transition-state theory on r²SCAN+rVV10 gives the reaction O-AlH2(NEtMe2)* + H2O → O-AlH(OH)(NEtMe2)* + H2 (co-reactant's ligand exchange; following O-H* + AlH3(NEtMe2) → O-AlH2(NEtMe2)* + H2; the grafted Al is bonded to one O of the surface) on α-cristobalite SiO₂(101) surface with 4.9 single silanol groups/nm² (periodic cell with a 1.63 nm² cross section) (remark: this method missed its lab check on barriers) a log10 of the pseudo-first-order rate constant (s⁻¹) for reaction of a free site with the gas at 1 Torr and 200 °C of 4.6, a log10 of the pseudo-first-order rate constant (s⁻¹) for reaction of a free site with the gas at 1 Torr and 300 °C of 4.0, a log10 of the pseudo-first-order rate constant (s⁻¹) for reaction of a free site with the gas at 1 Torr and 400 °C of 3.6, a log10 k for the surface reaction of the adsorbed reactant (k in s⁻¹, 100 °C) of 6.7, a log10 k for the surface reaction of the adsorbed reactant (k in s⁻¹, 200 °C) of 7.8 and a log10 k for the surface reaction of the adsorbed reactant (k in s⁻¹, 300 °C) of 8.5.
rev-vdW-DF2 gives the elementary step Cu(CF₂C(O)CHC(CF₃)O)* -> Cu* + CF₂C(O)CHC(CF₃)O* over Al/Cu-terminated η2-CuAl(001), axis setting b < c < a (remark: this method missed its lab check; DFT didn't follow the whole path) an E_TS − E_IS, with the adsorbed reactant as initial state of 0.54 eV.
r²SCAN molecular dynamics predicts that one impact of a neutral 25 eV F atom on clean m-HfO₂(1̄11) (normal incidence, impact line 0.80 Å from an O atom 1.2 Å below the top and 1.59 Å from a Hf atom 1.2 Å below the top, slab at 0 K, at peak force on the projectile) (remark: one trajectory, not a mean) has a total force on the impinging particle of 29.2 eV/Å, a distance between the projectile and the nearest O atom of 1.29 Å, a projectile depth below the topmost host atom (negative if above) of 0.66 Å and a projectile kinetic energy of 9.74 eV.
r²SCAN+rVV10 predicts that polar orthorhombic (Pca21) ZrO2 ((101) film at +1% biaxial strain, uniform polarization reversal through the tetragonal structure) (remark: not checked against measurements) has a polarization switching barrier of 37.0 meV per formula unit, a switched charge density along c divided by two (P_s) of 51.0 μC/cm2 and an out-of-plane spontaneous polarization of 36.3 μC/cm2.
LC-ωPBE gives an As dangling bond (backed by two Ga) near the interface of Al2O3 on As-terminated GaAs(001) (0.7 Å into the GaAs from interface 1, the upper As-terminated (001) face of GaAs against Al2O3, total charge 0, reaction: As• + H2 → As-H + H) (remark: one path at one site in one model; not checked against measurements) an energy of the separated products relative to the separated reactants of 1.47 eV.
HSE06 gives a Rh dopant on a Ti site in tetragonal SrTiO₃ (spin magnetic moments of 3 and 2 μB in charge states +2 and +1, respectively) (remark: depends on the cell's size; may include a distortion of the host itself; such values missed their lab check) a Franck–Condon relaxation energy in charge state +2 after a vertical transition from charge state +1 of 0.75 eV, a Huang–Rhys factor in charge state +2, starting from the geometry of charge state +1 of 17, an effective phonon frequency ħΩ for charge state +2 in the +2/+1 configuration coordinate diagram of 33 meV, a Franck–Condon relaxation energy in charge state +1 after a vertical transition from charge state +2 of 0.83 eV, a Huang–Rhys factor in charge state +1, starting from the geometry of charge state +2 of 16 and an effective phonon frequency ħΩ for charge state +1 in the +2/+1 configuration coordinate diagram of 40 meV.
LAK on r²SCAN geometries predicts that a Ga atom (with a share of the trapped electrons; neighbours O at 1.83, 1.84 and 1.93 Å; nearest metal Ga at 2.35 Å; 1.66 Å from the defect) at an O vacancy holding one H (charge -1; as H on metal; the missing O was bonded to 3 Ga; nearest metals Ga at 1.7 Å, Ga at 2.0 Å, Ga at 2.2 Å, Ga at 3.0 Å and Zn at 3.3 Å) in amorphous InGaZnO₄ quenched at 3 K/ps (remark: such values missed their lab check; a learned potential made the glass; metals trap two of the electrons, and in HSE06 such forms are almost never as stable as charge +1) has a C_Q(⁷¹Ga) of 19.2 MHz and an asymmetry parameter of the nuclear quadrupole interaction of 0.77.
r²SCAN predicts that vacancy-assisted Ta migration in RuSi (space group Pm3̄m, No. 221) (on the Ru sublattice, in a pair with one Ru vacancy) (remark: not checked against measurements; an upper bound; activation energies built on it missed their lab check) has a 3D migration barrier of 3.36 eV and a highest transition-state energy among the impurity hops, referenced to the ground-state impurity–vacancy complex of 2.53 eV.
r²SCAN gives the C-As pair (Cᵢ–As_C) in cubic diamond (C) (charge +2, C1 but nearly Cs symmetry, atom: the defect's C, with 3 C as neighbours) an Einstein frequency along the stiffest axis (all other atoms fixed) of 1447 cm^-1, an Einstein wavenumber along the intermediate principal axis (all other atoms fixed) of 1265 cm^-1 and a single-atom vibrational frequency in the softest direction with all other atoms frozen of 743 cm^-1.
HSE06 (partly with r²SCAN force constants) + T-matrix and Boltzmann transport predicts that Nb on Ga's site in wurtzite GaN (space group P63mc) (charge +1, 1 unpaired electron, no free-carrier scattering, 1e20 defects/cm³, averaged over directions) (remark: the same calculation in r2SCAN missed its lab check on dopants that give free carriers; leaves out scattering by the defect's spin or reorientation; from a small supercell, whose images affect the defect strongly) has a κ_L (300 K, defect mass perturbation only) of 207 W/(m·K).
ωB97M-V/SMD//B3LYP-D4 gives the second intermediate in the aqueous oxidation of the Si-H bond of SiH2(OH)-H by peracetic acid (3 further explicit waters, etchant at 1 mol/L, multistep oxidation; at this point: adduct) a Wiberg bond index of the Si–H bond to the leaving group of 0.90, an IAO charge on the central Si atom of 0.98 e and a charge of the departing H atom in the intrinsic atomic orbital basis of -0.18 e.
B3LYP-D4/C-PCM predicts that the second transition state in the aqueous cleavage of the Si-H bond of Si(GeH3)3-H (a cluster model of SiGe) by HF2⁻ with NH4⁺ (3 further explicit waters, etchant at 1 mol/L, its parts already together, associative path; at this point: Si-H breaks and H transfer) has a Si-H bond distance (bond to the leaving group) of 1.854 Å and an imaginary-mode frequency ν_i (magnitude) of 272 cm^-1.
r²SCAN+rVV10 gives an O atom (in C4H10AlO; bonded to C and Al, and to Pt of the surface) of the adsorbed product of the step AlMe2(OiPr) → AlMe(OiPr)* + Me* on clean Pt(111) surface (at a coverage of 0.94/nm²) (remark: the program warned about the relaxation's electronic state; the product may have lower forms) an interatomic distance between bonded O and C atoms of 1.44 Å, an interatomic distance between bonded O and Al atoms of 1.79 Å, an oxygen–platinum bond distance to the surface of 2.21 Å and a vertical distance above the highest heavy atom of the adsorbate-free surface of 2.3 Å.
PBE0-D3(BJ)/SMD//B3LYP-D4 with no outer waters gives the aqueous conversion of [Hf(C6H4O2)2(H2O)3] (distorted pentagonal bipyramidal, singlet, ligand bound by 4 phenolic O) to [Hf(C6H4O2)(C6H5O2)(OH)(H2O)2] (pentagonal bipyramidal, singlet, ligand bound by 3 phenolic O and 1 phenolic OH, protonated at coordinated phenolic O) (balanced by liquid water; ligand, in any protonation state: catecholate) (remark: not checked against measurements) a standard ΔG at 25 °C of 4.4 kJ/mol.
HSE06 on r²SCAN geometries predicts that an O atom (neighbours In at 2.09 Å (which has 5 O), In at 2.12 Å (5 O), Ga at 2.16 Å (5 O), In at 2.21 Å (5 O); 2.86 Å from the defect) at interstitial H (charge -1; as H on metal; nearest metals In at 2.0 Å, In at 2.0 Å, Ga at 3.0 Å, Ga at 3.2 Å and In at 3.5 Å) in amorphous indium gallium oxide with an atomic In:Ga ratio of 2:1 (remark: such values missed their lab check; a learned potential made the glass; usually not the lowest form at this charge; includes a lasting rearrangement of the glass) has a ¹⁷O quadrupole coupling C_Q (eQV_zz/h) of 2.16 MHz and an asymmetry parameter of the nuclear quadrupole interaction of 0.18.
r²SCAN gives F-43m InP containing 3.1×10²⁰ cm⁻³ of Sb_P defects (1.56% of P sites) (periodic impurity array (q = 0), undoped r2SCAN+rVV10 latt. params., w/o SOC) (remark: not checked against measurements) a M_rms·V_cell for dopant scattering of electrons (q = 0.93 Å⁻¹, states 0.88 eV from E_c) of 48 eV Å³.
r²SCAN on HSE06 geometries predicts that the H-Mg pair (Hᵢ–Mg_Ga) in cubic GaAs (charge -1, spin 1/2, about Cs symmetry, nucleus: Mg with 1 H at 2.08 Å and 4 As at 2.53 to 2.58 Å, part of the defect, 2.08 Å from the atom with the most spin) (remark: this charge is never the stable one; not fully relaxed; the isotropic part lacks core polarization) has a ²⁵Mg Fermi contact term a_iso of -3.02 MHz and a ²⁵Mg axial hyperfine parameter b (A∥ = a + 2b) of -0.39 MHz.
binary-encounter-Bethe (BEB) theory on Hartree-Fock orbitals with an ωB97M-V threshold predicts that gaseous Si(OMe)3(dmae) (name: (2-dimethylaminoethoxy)trimethoxysilane) (remark: not checked against measurements) has a total electron impact ionisation cross-section at 10 eV of 0.313 Å², a total electron impact ionisation cross-section at 12 eV of 0.660 Å², a total electron impact ionisation cross-section at 15 eV of 2.49 Å², a total electron impact ionisation cross-section at 20 eV of 7.83 Å², a total electron impact ionisation cross-section at 30 eV of 17.2 Å² and a total electron impact ionisation cross-section at 50 eV of 26.0 Å².
PBE0-D3(BJ) predicts that the gas-phase reaction TaMe5 + H2S → TaMe4(SH) + CH4 (remark: not checked against measurements) has an entropy of reaction at 298 K and 1 bar of -5 J/(mol K).
r²SCAN+rVV10 predicts that the reaction O-H* + SiH2(NEt2)2 → O-SiH2(NEt2)* + HNEt2 (first ligand exchange) on chlorinated α-Al2O3(0001), with 5.1 terminal Cl and 5.1 bridging OH per nm² (1.37 nm² cell) (remark: not checked against measurements) has a precursor-state adsorption energy before reaction (negative = bound) of -0.51 eV, a reaction energy from separated reactants to separated products of 0.41 eV, an energy of reaction from isolated reactants to isolated products, at the best site identified of -0.32 eV, a ΔE_rxn from the separated reactants to the adsorbed products, prior to desorption of 0.06 eV and a desorption energy of the gas-phase product of 0.35 eV.
r²SCAN on r²SCAN+rVV10 geometries gives the adsorbed product of the step N-AlMe(OiPr)* + N2H4 → N-Al(OiPr)(NHNH2)* + CH4 (earlier: AlMe2(OiPr) monomer binds at N-H and loses Me as CH4) on AlN(101̄0) slab with each top Al terminated by a single NH₂ and each top N by a single H (at a coverage of 1.08/nm²) (remark: the product may have lower forms) a ΔVL on adsorption with respect to the adsorbate-free substrate of -0.34 eV.
harmonic transition-state theory on optB88-vdW//rev-vdW-DF2 predicts that MoO₂F₂* dissociation to MoO₂F* + F* on NH/Mo(110) with 10.7 NH species/nm² (simulation cell of 1.12 nm² in the surface plane) (remark: the same calculation in rev-vdW-DF2 missed its lab check on clean surfaces' barriers; the barrier may be too high, as the path starts above the reactants' lowest state; the layer rearranges into a higher form than its reference, and a lower one may exist; may be too fast, as any rise to the separated fragments isn't counted) has a log10 of the reactive sticking probability at 300 °C, assuming no blocking by the layer of 0.0.
HSE06 at r²SCAN's lattice gives the H-Zr pair (Hᵢ–Zr_La) in hexagonal La₂O₃ (space group P3̄m1, No. 164) (charge 0, C1 but nearly Cs symmetry, local vibrational mode: the 2nd highest of 5) (remark: the structure may be metastable in r2SCAN) a vibrational wavenumber in the harmonic approximation using a cell with 70 sites and a single k point of 946 cm^-1.
r²SCAN gives a Ga atom (bonded to 4 O; 3.77 Å from the defect) at interstitial H (charge +1; as a hydroxyl; nearest metals Zn at 2.3 Å, In at 2.6 Å, Ga at 2.8 Å, Zn at 2.9 Å and Ga at 2.9 Å) in amorphous indium gallium zinc oxide with an atomic ratio of In:Ga:Zn = 1:3:2 (remark: such values missed their lab check; a learned potential made the glass; includes a lasting rearrangement of the glass) a C_Q(⁷¹Ga) of -8.8 MHz and an asymmetry parameter of the nuclear quadrupole interaction of 0.75.
LAK on r²SCAN geometries gives a Ga atom (bonded to 5 O; 2.74 Å from the defect) at interstitial H (charge +1; as a hydroxyl; nearest metals Ga at 2.5 Å, In at 2.6 Å, Ga at 2.6 Å, Ga at 2.7 Å and In at 2.8 Å) in amorphous In-Ga oxide (In:Ga = 1:5) (remark: such values missed their lab check; a learned potential made the glass) a C_Q(⁷¹Ga) of 9.5 MHz.
r²SCAN predicts that an O atom (bonded to 3 Ga at 1.83 to 1.91 Å) (the 4th highest in coupling of 5 such) in non-crystalline Ga₂O₃ (melt-quench model no. 5, without defects) (remark: such values missed their lab check; a learned potential made the glass) has a ¹⁷O quadrupole coupling C_Q (eQV_zz/h) of 5.70 MHz and an asymmetry parameter of the nuclear quadrupole interaction of 0.18.
r²SCAN gives vacancy-assisted Fe migration in TaC (space group Fm3̄m, No. 225) (at a C lattice site with a paired C vacancy, rich limits bounded by the pure elements or by spontaneously forming vacancies, no competing compounds included) (remark: this method missed its lab check; diffusion in real samples may be far faster) an activation energy of diffusion with equilibrium vacancies, Ta-rich of 2.29 eV and an activation energy of diffusion with equilibrium vacancies, C-rich of 2.92 eV.
r²SCAN+rVV10 gives the etch step (*Ge)GeF3 + HCl(g) → *GeH + GeClF3(g) (HCl breaking the last Ge-Ge back bond; once the site has reacted with 2 HF) on Ge(111) with a monolayer of H (one on each outermost Ge atom) (periodic slab with a lateral area of 1.25 nm²) (remark: may include the relief of strain in an etched pit) a Δμ per cell along the outward normal (final minus initial surface, any gaseous product removed) of 0.51 e Å.
HSE06 on r²SCAN geometries gives the recoil ejection of O from the surface of clean m-WO₃(001) (topmost O, bonded to 1 surface W atom, initial velocity along the outward normal, 1.08 nm² supercell, T = 0 K) (remark: not checked against measurements) a frozen-geometry removal energy E_rem of neutral O of 7.54 eV.
r²SCAN+rVV10 predicts that the reaction Si-H* + AlMeCl2 → Si-AlCl2* + CH4 (ligand exchange on a hydrogen-ended surface) on dimerized silicon (100)-(2×1) with one Si–H bond per dimer atom (periodic cell with a 1.18 nm² cross section) (remark: its k-points omit Γ, so the gap may be too wide) has an energy of the slab's highest occupied state with respect to vacuum prior to reaction of -5.25 eV, an E_LUMO − E_vac of the slab before reaction of -3.56 eV and a post-reaction HOMO level of the slab relative to E_vac (any gaseous by-product removed) of -5.60 eV.
rev-vdW-DF2 gives an ordered monolayer of the carboxylic acid C9H18O2 (R-COOH → RCOO* + H*, R = octyl, H* on a surface anion) on bare wurtzite ZnO(10-10) (2.98 molecules per nm², 1 per cell) (remark: this kind of calculation missed its lab check; such changes were mostly too negative) a coating-induced vacuum level shift without band bending of -0.78 eV.
TASK on r²SCAN+rVV10 geometries gives 2H-MoS2 (P63/mmc) with N on 1.56% of the S sites (5.8×10²⁰ cm⁻³) (bulk layered crystal, periodic array of neutral dopants, at the undoped r2SCAN+rVV10 lattice, no spin-orbit coupling) (remark: not checked against measurements) a Fermi level penetration into the valence band (rigid bands of the pure host, same hole density) of 0.335 eV and a rigid-band density of states at the Fermi level of the undoped host at the same hole concentration of 2.8e+21 per eV per cm³.